crystal & symmetry & theory & remark & bulk elastic modulus [GPa] \\
\hline
tetragonal TaW4 & I4/mmm & PET-OMAD-S (machine-learned potential) & - & 267 \\
trigonal VPtTe4 & P-3m1 & rVV10 & - & 47 \\
V2Pd & Fd-3m & DFT-PBEsol & - & 196 \\
orthorhombic ordered Ba1.5Ca0.5IrAgN & Fmmm & MACE-MPA-0 (machine-learned potential) & - & 45 \\
trigonal InGa3Al2P6 & P3m1 & GFN1-xTB (tight binding) & - & 71 \\
tetragonal RhNi2AgAl4 & P4/mmm & DFT-PBEsol & - & 161 \\
rhombohedral Zn7S2Se2Te3 & R3m & PET-OMat-S+D3(BJ) (machine-learned potential) & - & 57 \\
tetragonal CaIrSn & P4/nmm & PET-OMat-S (machine-learned potential) & - & 65 \\
monoclinic ordered Sc2Se2Te0.5S0.5 & C2/m & DFT-PBEsol & - & 49 \\
tetragonal Mg3Cd2ZnTe6 & P-4m2 & DFT-PBEsol & - & 40 \\
Nb6MoPt & Pm-3 & PET-OMat-S (machine-learned potential) & - & 189 \\
orthorhombic TiAgInSn & Pmmm & DFT-PBEsol & - & 98 \\
tetragonal GeTe3 & P4/mmm & SevenNet-0 (machine-learned potential) & - & 47 \\
orthorhombic LaSeCl & Pmmn & DFT (LDA) & doubtful: the cell is unstable against strain in DFT & 55 \\
hexagonal BaRuTe & P-6m2 & PET-OMat-S (machine-learned potential) & - & 54 \\
rhombohedral ScMg3AlO6 & R3m & DFT-PBEsol & - & 150 \\